Simulation summary

Q: What does r²SCAN give for Sr2MnPd3Ge4 (space group P-4m2)?
A: The per-atom electron population of the occupied Mn(3d) states is 5.5, the occupied Mn 3d band centre relative to E_F is -3.08 eV, the per-atom electron population of the occupied Pd(4d) states is 9.3, the occupied Pd 4d band centre relative to E_F is -3.49 eV, the per-atom electron population of the occupied Ge(4s) states is 1.6 and the occupied Ge 4s band centre relative to E_F is -8.56 eV.

Task: estimate the r²SCAN result for La2ZnAl3 (space group Fmmm).
Answer: per-atom electron population of the occupied Al(3p) states 2.4 and occupied Al 3p band centre relative to E_F -2.01 eV